At the LDA level, a 2D form of ZrSe2 shows a mean 2D Young's modulus of 65.35 N/m.